First-principles data

Within DFT-PBEsol, the (110) surface of B2 RuTi [No. 221] (slab thickness = 6.5 Å) (remark: doubtful: it includes the strain energy of another functional's geometry) is found to have a surface formation energy of 2.9 J m⁻².

monoclinic GeSi₂N₄ [No. 11] was studied in PBE0@PBE, where its theoretical minimum direct band gap equals 5.982 eV.

Within WC, the (11-20) surface of trigonal Ge₃SSeTe [No. 156] (slab thickness = 7.9 Å) is found to have an EA of 4.0 eV.

orthorhombic Li₂Ga₂TeSe₃ [No. 42] was studied in PET-OMat-S (machine-learned potential), where its mean atomic volume equals 25 Å3/atom.